Calculated properties

Ti$_7$Al$_3$B$_{20}$ (space group P6/mmm) by r2SCAN => bulk elastic modulus 236 GPa
anti-CdCl2-type Cs$_2$O (space group R$\bar{3}$m) by HSE06+D3 => ΔH$_f$ -1.10 eV/atom [expt.: formation enthalpy = -346 kJ/mol (hexagonal, 298 K)]
TbAuZnAs$_2$ (space group P3m1) by r2SCAN => ΔH$_f$ -0.74 eV/atom
AlPaBr$_6$Cl$_2$ (space group C2) by HSE06 => calculated band gap 3.27 eV